Simulation summary

Formula; Symmetry; Case; Theory; Remark; Result
interstitial H in amorphous InGaZnO4 (cooled at 3 K/ps); -; charge -1, with H bonded to Zn at 1.64 Å, Zn at 1.76 Å, and 2.54 Å from the nearest O; r2SCAN meta-GGA; "a learned potential made the glass; this method's wavenumbers just missed their lab check"; "highest H vibrational frequency in the harmonic approximation 1491 cm^-1; Bader charge of H -0.42 e"
alpha-quartz SiO2; P3221; vacancy of O next to a vacancy of Si, charge -2, atom: Si with 5 O at 1.65 to 1.83 Å, 1.8 Å from the defect; r2SCAN ΔSCF; "such values missed their lab check; the frozen core may make Si's shifts 10 to 20% too large"; "ΔBE(Si 2p) vs. defect-free bulk -0.78 eV; initial-state component of the silicon 2p XPS chemical shift, referenced to the defect-free host -0.45 eV; screening contribution to the Si 2p binding-energy shift with respect to the pristine crystal -0.33 eV"